First-principles data

Compound; Symmetry; Case; Method; Result
Li2LaInO4; I-42m; -; DFT-r2SCAN; "basal-plane hole effective mass 3.6 m0; hole eff. mass (c direction) 3.7 m0"
Mg2MnRuAs2; Ibam; -; DFT-r2SCAN; volume 17.0 Å3/atom
SrAlB3O6F2; P21/c; -; DFT-r2SCAN; "C44 44.0 GPa; C55 38.7 GPa; C66 69.1 GPa; C15 21.5 GPa; C25 22.3 GPa; C35 -2.1 GPa"
C₂₂H₄₂Si₂; P1̄, No. 2; -; r2SCAN+rVV10 shifted to the HSE06 gap; "RI at 589 nm (41° from the c axis) 1.61; index of refraction at 32° to the a-axis for a wavelength of 589 nm 1.61; refractive index n at 47° from [010] (λ = 589 nm) 1.91"
Ca₂VWO₆; P2₁/c, No. 14; -; r2SCAN+U; "electron effective mass along [010] 0.79 m0; me* along a 0.97 m0; electron effective mass perpendicular to the ab plane 28 m0"
Ag4BiF8; R-3m; -; DFT-r2SCAN; density of states at the Fermi level 0.44 per eV per atom
BaZr2F10; C2/c; -; DFT-r2SCAN; "electron m* at 11° relative to the a axis 1.9 m0; effective electron mass at 11° to the ab-plane normal 4.8 m0"
Rb₆PoO₆; R3̄, No. 148; -; DFT-r2SCAN; "zz component of the Rb electric-field-gradient tensor in its principal axis system -12.1 ×10²¹ V/m²; Rb-site field-gradient asymmetry parameter 0.66; absolute value of eQV_zz/h at the rubidium nucleus 39.1 MHz; highest zero-field quadrupole resonance frequency of the Rb nuclei 20.9 MHz; zz component of the Po electric-field-gradient tensor in its principal axis system 0.51 ×10²¹ V/m²; Po-site field-gradient asymmetry parameter 0.00"
CsAgP₂O₆; P2₁/c, No. 14; -; DFT-r2SCAN; "mean Bader effective charge QB of Cs 0.91 e; mean Bader effective charge QB of Ag 0.74 e; mean Bader effective charge QB of P 3.85 e; mean Bader effective charge QB of O -1.56 e"
BaV(BF₄)F₆; Pnma, No. 62; -; DFT-r2SCAN; mh* along b 26 m0
BaNiGe; C2/m; -; DFT-r2SCAN; "number of electrons in occupied 4p states per Ge atom 3.6; EF-referenced center of mass of the occupied Ge 4p partial DOS -2.38 eV"
Ba₂Bi₃; P4/mbm, No. 127; -; r2SCAN+rVV10; "C_abs/V of a small sphere in water (400–700 nm) 16 μm²/μm³; C_abs/V of a small sphere in water (700–1350 nm) 5.1 μm²/μm³"
Na₃CrPu₂Te₆; C2/m, No. 12; -; r2SCAN+rVV10; "mean Na Bader volume 10.2 Å3; mean Cr Bader volume 13.2 Å3; mean Pu Bader volume 23.1 Å3; mean Te Bader volume 45.7 Å3"
SbI₂Br₃Cl₆; C2/m, No. 12; recoil-free γ-ray resonance absorption by antimony-121; r2SCAN+rVV10; "δ(Sb) relative to InSb 4.72 mm/s; e²qQ for Sb 1.64 mm/s; zz component of the Sb electric-field-gradient tensor in its principal axis system -3.74 ×10²¹ V/m²; Sb-site field-gradient asymmetry parameter 0.08"
ZrPdPt4; Cmcm; -; DFT-r2SCAN; calculated Eg 0.00 eV
Ta2VMo6; C2/m; -; DFT-r2SCAN; "mean Bader effective charge QB of Ta 0.43 e; mean Bader effective charge QB of V 0.69 e; mean Bader effective charge QB of Mo -0.26 e"